DFT results

## hydroxylated monoclinic HfO2(-111), with 2.3 terminal OH and 2.3 bridging OH per nm², C atom (in C4H10Ga; bonded to 2 H, C and Ga; one of 2 alike) of the adsorbed product of the step O-H* + GaEt3 → O-GaEt2* + C2H6, coverage 0.76 per nm²
HSE06 ΔSCF on r2SCAN+rVV10 geometries results
remark: its lab check passed, but had no case like this; the product may have lower forms
core-level C 1s binding energy (from the vacuum level of the adsorbate-free surface, calibrated to one measured line): 288.80 eV